Calculations on a (10-11)-oriented surface of WCo5 (P63/mmc) with DFT-r2SCAN yield a specific surface energy of 2.73 J m⁻².
With DFT-r2SCAN, we obtain for NbNi6Al (P4/mmm) a ρ_calc of 8.54 g/cc, a ΔE vs. competing phases of -8 meV/atom, an E_coh of 5.12 eV atom⁻¹ and an electronic DOS g(E_F) of 0.15 per eV per atom.
With r2SCAN+rVV10, we obtain for Rb2Bi2Hf3S10 (P42/m) a net magnetization of 0.00 Bohr magnetons per atom.
Calculations on a (02-21)-oriented surface of Pt5Ge (P-3m1) with r2SCAN+rVV10 yield a specific surface energy of 1.83 J m⁻².